[HSE06 hybrid DFT] orthorhombic Ca6AuZn5 [Cmmm, #65]: calculated band-gap energy = 0.0 eV
[r2SCAN meta-GGA] Ir4Ni [I4/m], (100) surface, 14.9 Å film: calculated band-gap energy = 0.0 eV
[DFT-LDA] Ga2AlInSe2S2 [Cm]: calculated band-gap energy = 0.9 eV
[HSE06 hybrid DFT] monoclinic Pt3Zn2O8 [C2/m, #12]: calculated band-gap energy = 2.7 eV
[r2SCAN meta-GGA] Cs2RbNbOF5 [I4mm], (100) surface, 13.3 Å film: calculated band-gap energy = 0.0 eV
[r2SCAN meta-GGA] rhombohedral silver indium selenide (AgInSe2) [R3m, #160], (11-20)-oriented surface, 6.5 Å film: calculated band-gap energy = 1.0 eV [experiment: bulk AgInSe2 (chalcopyrite, I-42d): band gap = 1.23 eV]
[HSE06 hybrid DFT] trigonal HfPt2O6 [P-31m, #162], (10-11)-oriented surface, 12.5 Å film: calculated band-gap energy = 1.7 eV
[BEEF-vdW] rhombohedral AgInSeTe [R3m, #160], (11-20)-oriented surface, 6.7 Å film: calculated band-gap energy = 0.4 eV
[GFN1-xTB (tight binding)] monoclinic Si3GeC6 [Cm, #8]: calculated band-gap energy = 0.9 eV
[HSE06 hybrid DFT] NiAlP, (110)-oriented film, about 12 Å thick (on the ordered crystal's own axes), with Tl for the outermost Al: calculated band-gap energy = 0.0 eV
[HISS] Mg2C [Fm-3m], (110) surface, 15.3 Å film: calculated band-gap energy = 1.6 eV
[PBEsol+D3] trigonal Cd2SeS [P3m1, #156]: calculated band-gap energy = 0.8 eV